{"formula": "monoclinic ScTi5N6", "sg": "C2/m", "case": "(10-1)-oriented surface", "xc": "r2SCAN", "surface energy [J/m2]": 1.48}